Computed values

Q: What does r²SCAN ΔSCF on r²SCAN+rVV10 geometries give for an N atom (bonded to N) of intact adsorbed N2 on bare NiSi (010) substrate (Pnma axes, b < a, c) (adsorption density 0.89 nm⁻²) (remark: its lab check passed, but had no case like this; the thin slab distorts; the surface is metastable, as it has a lower form)?
A: The N 1s core-electron binding energy (CEBE) from EF on a scale anchored to one measured line is 399.58 eV.

Q: What does B2GP-PLYP-D3(BJ)//ωB97X-D3(BJ) give for the gas-phase dissociative electron attachment e⁻ + TaCl4(StBu) → TaCl4⁻ + StBu (remark: not checked against measurements; a ground state's spin is unsure)?
A: The minimum energy thermochemically required for the reaction at 0 K is 1.22 eV.